Simulation summary

formula  case  functional  remark  change in formation energy at -2% biaxial strain in the (111) plane in the most favourable orientation [meV]  change in formation energy at -1% strain under uniaxial stress along [100] in the most favourable orientation [meV]
platinum (Pt)  S$_{\mathrm{Pt}}$  DFT-PBEsol  it may have changed its form; this method missed its lab check  9  -17